Simulation summary

AM05 predicts that tetragonal VNi₂Si₃ (P-4m2) has a N(E) within ~0.4 eV of E_F of 0.666 states/eV per atom.